Simulation summary

compound; symmetry; case; method; result; observed
zinc-blende SiC; -; uniaxial [001] strain of +2%, laterally clamped; HSE06@PBE; computed band gap 2.17 eV; unstrained SiC (3C, F-43m): band gap 2.2 eV (298 K)
tetragonal CoBa2Si2O7; -; -; r2SCAN; largest spin moment on one atom 2.670 μB; -
ordered Ge1.5Si1.5N4; Imm2, no. 44; (001) biaxial strain, ε = -2%; HSE06@PBE; computed smallest direct gap 3.356 eV; -
ilmenite-type MnGeO3; -; -; PBEsol; net magnetic moment 0.00 μB per atom; -